Mn3FePt4 [P4/mmm]
functional: PBEsol+SOC
remark: not the ground state
magnetization M: 2.04 μB per atom

C8H6F3NO [No. 2], under an applied pressure of 1.5 GPa
functional: HSE06+D3(BJ)
lowest Γ-point phonon frequency excluding acoustic modes (imaginary reported as negative): 47.98 1/cm

LaPtAuZn2 [P4/nmm]
functional: PET-MAD-S 1.6 (machine-learned potential)
remark: doubtful: it relaxed to a cell whose proportions differ from the given one's by over 8%
formation energy from the elements: -0.76 eV per atom

Mg2GeO4 [No. 122]
functional: PBEsol
CBM effective mass: 0.35 m_0